When the dissociative attachment of a free electron to BF<sub>2</sub>(OH) (gas phase, products BF(OH)⁻ and F) is calculated with CCSD(T)//ωB97X-D3(BJ) (remark: not checked against measurements), the thermochemical threshold at 0 K is 6.45 eV.
We ran r²SCAN on a free-standing 3.94 nm thick (100) film of Mo (Im-3m) (25 atomic layers, 300 K, current along [011]) (remark: not checked against measurements) and found that its ballistic electrical conductance per unit width with a rigid -0.2 eV shift of the Fermi level is 41.3 G₀/nm, its ballistic electrical conductance per unit width with a rigid -0.1 eV shift of the Fermi level is 42.3 G₀/nm, its ballistic electrical conductance per unit width with a rigid +0.1 eV shift of the Fermi level is 40.8 G₀/nm and its ballistic electrical conductance per unit width with a rigid +0.2 eV shift of the Fermi level is 43.1 G₀/nm.